Calculated properties

According to hybrid DFT (HSE06), K2SrCdSb2 (P-4m2) (on the lattice of Rb2SrCdSb2) has a theoretical electronic band gap of 1.0 eV.

According to hybrid DFT (HSE06), Zr₅C₄O (R3̄m) has a formation energy of -1.4 eV atom⁻¹.